Compound; Symmetry; System; Functional; Remark; Mean electron mass [m_e]
NaLiZrF6; P312; on the lattice of NaLiTiF6; r2SCAN; doubtful; 5.28
PbZnSe₂; I4̄2d, no. 122; -; PBEsol; -; 0.32
In₂Ga₂SSe₃; Pm, no. 6; -; rev-vdW-DF2; -; 0.10
InPbI3; Cmcm; -; r2SCAN; -; 0.37